First-principles data

hexagonal BaTiSe$_{3}$ by r²SCAN+rVV10 -> electric field gradient V$_{zz}$ at Ba 4.56 ×10²¹ V/m², barium electric field gradient (EFG) asymmetry parameter 0.00, magnitude of the Ba quadrupole coupling constant 26.0 MHz, maximum barium nuclear quadrupole resonance (NQR) frequency 13.0 MHz, electric field gradient V$_{zz}$ at Ti -2.45 ×10²¹ V/m², titanium electric field gradient (EFG) asymmetry parameter 0.00
BaGa$_{2}$Sn$_{2}$ (#139) by r2SCAN -> magnitude of the Ga quadrupole coupling constant 17.9 MHz, maximum gallium nuclear quadrupole resonance (NQR) frequency 8.94 MHz, electric field gradient V$_{zz}$ at Sn -17.3 ×10²¹ V/m², tin electric field gradient (EFG) asymmetry parameter 0.00